First-principles data

1. P63/mmc BN(0001) on F-43m BP(111)B: r2SCAN+rVV10 with HSE06 band edges valence band step from BP to BN -0.969 eV, conduction band step from BP to BN 2.60 eV
2. Fm-3m NaBr(100) on P-3m1 Nd2O2Se(0001): r2SCAN+rVV10 with HSE06 band edges (remark: 4f levels left out) valence band step from Nd₂O₂Se to NaBr -2.15 eV, conduction band step from Nd₂O₂Se to NaBr 0.204 eV
3. CdZnTe₂(100) (P-4m2) [zincblende (110)]/Ba₂TiO₄(10-1) (P2₁/c): r2SCAN+rVV10 with HSE06 band edges valence band step from Ba₂TiO₄ to CdZnTe₂ 2.48 eV, conduction band step from Ba₂TiO₄ to CdZnTe₂ -1.76 eV
4. Pm-3m KTaO3(110) on Fd-3m Y2Ti2O7(110): r2SCAN+rVV10 with HSE06 band edges valence band step from Y₂Ti₂O₇ to KTaO₃ -0.110 eV, conduction band step from Y₂Ti₂O₇ to KTaO₃ -1.18 eV
5. ZnS(110) (F-43m)/InSb(110) (F-43m): r2SCAN+rVV10 with HSE06 band edges valence band step from InSb to ZnS -1.52 eV, conduction band step from InSb to ZnS 1.80 eV
6. Fd-3m MgAl2O4(110) on F-43m GaAs(110): r2SCAN+rVV10 with HSE06 band edges valence band step from GaAs to MgAl₂O₄ -4.05 eV, conduction band step from GaAs to MgAl₂O₄ 1.91 eV
7. SrS(100) (Fm-3m)/Si(100) (Fd-3m): r2SCAN+rVV10 with HSE06 band edges valence band step from Si to SrS -2.07 eV, conduction band step from Si to SrS 0.229 eV
8. R-3c LaAlO3(11-20) on Pm-3m Sr3BiN(110): r2SCAN+rVV10 with HSE06 band edges valence band step from Sr₃BiN to LaAlO₃ -4.94 eV, conduction band step from Sr₃BiN to LaAlO₃ -0.426 eV